Crystal	Space group	Case	Functional	Remark	Result
CuAl2Se3I	Cm	-	mBEEF	doubtful	reciprocal of the direction-averaged inverse hole effective mass 1.180 m_0
B5PAs2Sb2	Imm2	-	MS-PBEl	-	reciprocal of the direction-averaged inverse hole effective mass 0.243 m_0
MgCdHgTe3	Cm	-	r2SCAN meta-GGA	-	reciprocal of the direction-averaged inverse hole effective mass 0.256 m_0
ZrTeS4	P2/m	two-dimensional structure, 1 layer	r2SCAN+rVV10	doubtful	reciprocal of the direction-averaged inverse hole effective mass 0.312 m_0
MgPb2S3	P-3m1	-	MS1	-	reciprocal of the direction-averaged inverse hole effective mass 0.248 m_0
BaSrSnGeN4	I-4	-	r2SCAN meta-GGA	-	reciprocal of the direction-averaged inverse hole effective mass 1.076 m_0; Hill shear modulus 41.88 GPa; modulus of elasticity (Hill average) 110.4 GPa; stiffness matrix element C11 220.0 GPa; stiffness matrix element C12 64.38 GPa; stiffness matrix element C13 80.08 GPa
CsRbSr2Cl6	Cmmm	-	TPSS	doubtful	reciprocal of the direction-averaged inverse hole effective mass 2.288 m_0
KCuSiC	P4mm	-	HSE06 hybrid DFT	-	reciprocal of the direction-averaged inverse hole effective mass 0.813 m_0; enthalpy of mixing ΔH_mix from the P4/mmm end members KCuC2 and KCuSi2 265.3 meV per atom
In6TaVO8	Pmm2	-	DFT (PBEsol)	-	reciprocal of the direction-averaged inverse hole effective mass 0.501 m_0
Cs3RbTe2Cl8Br4	P-4m2	-	DFT (PBEsol)	-	reciprocal of the direction-averaged inverse hole effective mass 1.406 m_0; Hill shear modulus 6.19 GPa; modulus of elasticity (Hill average) 15.68 GPa; highest Gamma-point phonon wavenumber of the calculated cell 267.3 cm^-1; enthalpy of mixing ΔH_mix from the I4/mmm end members Cs2TeCl4Br2 and Rb2TeCl4Br2 0.522 meV per atom; Hill-averaged Poisson ratio 0.267
Cd2HgZn3Te6	P31m	-	DFT-LDA	-	reciprocal of the direction-averaged inverse hole effective mass 0.150 m_0; Hill shear modulus 16.54 GPa; modulus of elasticity (Hill average) 44.77 GPa; highest Gamma-point phonon wavenumber of the calculated cell 186.8 cm^-1; Hill-averaged Poisson ratio 0.353; longitudinal wave velocity of the polycrystalline aggregate 3.408 km/s
YLuSb2O8	C2	-	mBJ	-	reciprocal of the direction-averaged inverse hole effective mass 3.640 m_0